Simulation summary

Formula & Case & Theory & Remark & Result \\
\hline
isolated slab with 5 metal-atom layers built from bulk Fm-3m ZrO$_{2}$ in the (111) orientation & in-plane lattice relaxed, with areas as cut, bare, held to its symmetry & r2SCAN+rVV10 & the same calculation in HSE06 missed its lab check; keeps its phase only while its symmetry is held; the k-mesh can miss a band edge & ionisation energy from the bulk band edge (mean of both faces) 7.25 eV \\
freestanding (111)-oriented HfO$_{2}$ thin film 5 cation layers thick, cut from the ferroelectric orthorhombic Pca2_1 phase & polar axis: c, adsorbed HCl: 1 per face, cell area: 45 Å² & one-shot HSE06 on r2SCAN+rVV10 orbitals and geometries & not checked against measurements; sensitive to the arrangement of H; the k-mesh can miss a band edge & ionization energy I at the face with positive polarization charge 6.16 eV; E$_{vac}$ − E$_{VBM}$ at the negative polar surface 8.51 eV; EA (positive polar face) 2.37 eV; E$_{ea}$ (negatively polarised face) 4.72 eV; theoretical electronic band gap (counting any surface states) 3.79 eV \\
freestanding (100)-oriented Hf$_{0.5}$Zr$_{0.5}$O$_{2}$ thin film 6 cation layers thick, cut from the ferroelectric orthorhombic Pca2_1 phase & in-plane cell relaxed, areas from the as-cut cell, no adsorbates, polar axis along [001], Hf and Zr on alternating planes, faces identified by the as-cut polarization & HSE06 on r2SCAN+rVV10 geometries & not checked against measurements; the film left that phase as it relaxed, and what it became depends on the search; the k-mesh can miss a band edge & ionization energy I at the face with positive polarization charge 9.15 eV; E$_{vac}$ − E$_{VBM}$ at the negative polar surface 9.16 eV; EA (positive polar face) 3.51 eV; E$_{ea}$ (negatively polarised face) 3.51 eV; theoretical electronic band gap (counting any surface states) 5.64 eV \\
a free-standing (100) film of 6 cation layers cut from brookite (Pbca) TiO2 & indexed on a 9.2 × 5.4 × 5.1 Å cell, with 1 HF taken up on each face per 28 Å² cell & one-shot HSE06 on r2SCAN+rVV10 orbitals and geometries & this method missed its lab check; sensitive to the arrangement of H; the k-mesh can miss a band edge & ionisation energy from the bulk band edge (mean of both faces) 8.89 eV \\
freestanding (001)-oriented Hf$_{0.5}$Zr$_{0.5}$O$_{2}$ thin film 6 cation layers thick, cut from the ferroelectric orthorhombic Pca2_1 phase & polar axis c, Hf and Zr in alternate planes, 1×2 cell, with 2 × (OH⁻ added on the positive face and H⁺ added on the negative face), doped with 2 La for Hf and 1 O vacancy per 53 Å² cell, dopants in the outermost cation layer at the polarization's negative face & r2SCAN+rVV10 & not checked against measurements; sensitive to the arrangement of H; the k-mesh can miss a band edge & ionization energy I at the face with positive polarization charge 6.58 eV; E$_{vac}$ − E$_{VBM}$ at the negative polar surface 5.27 eV; EA (positive polar face) 2.65 eV; E$_{ea}$ (negatively polarised face) 1.34 eV; theoretical electronic band gap (counting any surface states) 3.93 eV \\
freestanding GaN thin film with (0001) orientation and 3 cation layers derived from the wurtzite structure (P63mc) & 2×2 periodicity, ion pairs adsorbed at 3 per 35 Å², OH⁻ on the positive side and H⁺ on the negative side & HSE06 on r2SCAN+rVV10 geometries & this method missed its lab check; sensitive to the arrangement of H; the k-mesh can miss a band edge & E$_{vac}$ − E$_{VBM}$(bulk) at the positive polar surface 7.38 eV; bulk-referenced ionization potential of the negatively polarized surface 4.86 eV \\
unsupported slab model of β-Ga$_{2}$O$_{3}$($\bar{2}$01) built from 6 cation layers of the C2/m crystal & 2 HCl adsorbed per side per 45 Å², (2×1) surface unit cell, indices of the 12.2 × 3.0 × 5.8 Å bulk cell & one-shot HSE06 on r2SCAN+rVV10 orbitals and geometries & not checked against measurements; sensitive to the arrangement of H; the k-mesh can miss a band edge & ionization energy averaged over both surfaces 8.21 eV; χ (mean of both faces) 5.07 eV; theoretical electronic band gap (counting any surface states) 3.14 eV \\
unsupported (110) nanosheet of 3 cation layers taken from the Pbcn polymorph of SnO$_{2}$ (isostructural with α-PbO$_{2}$) & clean slab, indexed to a 4.7 × 5.7 × 5.2 Å bulk cell & r2SCAN+rVV10 & the same calculation in HSE06 missed its lab check; the k-mesh can miss a band edge & ionisation energy from the bulk band edge (mean of both faces) 7.91 eV \\
freestanding AlN thin film with (10$\bar{1}$0) orientation and 6 cation layers derived from the wurtzite structure (P63mc) & 3x2 slab supercell without adsorbates & one-shot HSE06 on r2SCAN+rVV10 orbitals and geometries & not checked against measurements; the k-mesh can miss a band edge & ionization energy averaged over both surfaces 6.46 eV; χ (mean of both faces) 2.48 eV; theoretical electronic band gap (counting any surface states) 3.97 eV \\
unsupported (110) nanosheet of 10 cation layers taken from cubic rock-salt MgO (Fm-3m) & 2×2 supercell, 2 HCl adsorbed on each surface per 50 Å² cell & one-shot HSE06 on r2SCAN+rVV10 orbitals and geometries & not checked against measurements; sensitive to the arrangement of H; the k-mesh can miss a band edge & ionization energy averaged over both surfaces 8.24 eV; χ (mean of both faces) 2.86 eV; theoretical electronic band gap (counting any surface states) 5.38 eV \\
freestanding ZnO thin film with (10$\bar{1}$0) orientation and 6 cation layers derived from the wurtzite structure (P63mc) & 2×1 supercell, 2 H$_{2}$O adsorbed on each surface per 34 Å² cell & one-shot HSE06 on r2SCAN+rVV10 orbitals and geometries & this method missed its lab check; sensitive to the arrangement of H; the k-mesh can miss a band edge & ionisation energy from the bulk band edge (mean of both faces) 6.83 eV \\